r²SCAN+rVV10 run on amorphous carbon-doped silicon oxide (SiCOH) with a methyl/Si molar ratio of two thirds (represented by Si27C18O45H54), reaction Si-O + HF → Si-F + H-O of one molecule with one Si-O bond, at one 1.64 Å bond picked for a low transition state, with the attacked Si bonded to 3 O and 1 C, and the leaving O to 2 Si at an angle of 127° to the bond, before the molecule comes (remark: the glass is a bond-switching model) finished: atoms-in-molecules (AIM) charge on the Si undergoing attack = 3.14 e, AIM charge on the departing oxygen atom = -1.64 e